Computed values

Within DFT-LDA, Si2C3 (space group I-4m2) is found to have a calculated band gap of 1.14 eV.
Within PET-MAD-S 1.6 (machine-learned potential), CdZnSe2 (space group P-4m2, No. 115) is found to have a volume of 25.6 Å³/atom.
Sr2PbTiO6 (space group P4mm, No. 99) (+4.5% shear deformation between [110] and [001]) was studied in DFT-LDA (remark: doubtful: it relaxed to a cell whose proportions differ from the given one's by over 8%), where its hole mass (harmonic mean over directions) equals 1.469 m_e, its energy relative to the unstrained cell equals 4.669 meV/atom and its shear stress equals 2.451 GPa.
Pb5S3Se2 (space group R-3m, No. 166) was studied in HSE06 hybrid DFT, where its calculated band gap equals 0.71 eV.
Within HSE06 hybrid DFT, PbGe2Se3 (space group Immm, No. 71) is found to have a calculated band gap of 0.19 eV.
InScO3 (space group R3, No. 146) was studied in DFT (PBEsol), where its calculated band gap equals 3.00 eV.
Mg3Zn4O7 (space group Cm, No. 8) (Cm configuration, 52% heteroatomic pairs) was studied in MACE-MPA-0 (machine-learned potential), where its formation energy equals -2.08 eV/atom.
cubic KSF (space group Fm-3m, No. 225) (uniaxial strain ∥ [001]: +1.6%, transverse dimensions constant) was studied in DFT (PBE), where its mean distance to the nearest neighbour equals 1.993 Å, its shortest distance from Si to its first shell of neighbours equals 1.720 Å and its longest distance from Si to its first shell of neighbours equals 1.723 Å.